Simulation summary

With LAK ΔSCF on r²SCAN geometries, we obtain for an O atom (neighbours Zn at 1.95 Å (which has 6 O), Ga at 1.95 Å (6 O), Zn at 2.00 Å (5 O), In at 2.17 Å (7 O)) in amorphous form of InGaZnO₄ (quenched, defect-free, sample ID 7) (remark: not checked against measurements; a learned potential made the glass) an EB(O 1s) − ⟨EB(O 1s, defect-free film)⟩ of -0.85 eV.